Simulation summary

HfTi$_{5}$N$_{6}$ (space group C2/m, #12) by r²SCAN -> plasma frequency 6.36 eV, root-mean-square Fermi velocity 6.17 ×10⁵ m/s, ρ$_{0λ}$ product 7.88 ×10⁻¹⁶ Ω m², lowest free-carrier plasma energy 6.12 eV, ω$_{p}$,max 6.52 eV, electrical resistivity times electron mean free path (ρ·λ) for transport along the best axis 7.53 ×10⁻¹⁶ Ω m²
YPd3 (space group P63/mmc) by r²SCAN -> plasma frequency 3.66 eV, root-mean-square Fermi velocity 5.61 ×10⁵ m/s, ρ$_{0λ}$ product 22.3 ×10⁻¹⁶ Ω m², lowest free-carrier plasma energy 3.44 eV, ω$_{p}$,max 4.06 eV, electrical resistivity times electron mean free path (ρ·λ) for transport along the best axis 17.2 ×10⁻¹⁶ Ω m²
CaLa3Ag4 (space group P4/mmm) by r²SCAN -> plasma frequency 3.94 eV, root-mean-square Fermi velocity 4.45 ×10⁵ m/s, ρ$_{0λ}$ product 14.8 ×10⁻¹⁶ Ω m², lowest free-carrier plasma energy 3.89 eV, ω$_{p}$,max 4.05 eV, electrical resistivity times electron mean free path (ρ·λ) for transport along the best axis 13.4 ×10⁻¹⁶ Ω m²
Ca2Au4Ga3Sb (space group P-4m2) by r²SCAN -> plasma frequency 5.24 eV, root-mean-square Fermi velocity 7.06 ×10⁵ m/s, ρ$_{0λ}$ product 13.3 ×10⁻¹⁶ Ω m², lowest free-carrier plasma energy 3.93 eV, ω$_{p}$,max 5.79 eV, electrical resistivity times electron mean free path (ρ·λ) for transport along the best axis 11.0 ×10⁻¹⁶ Ω m²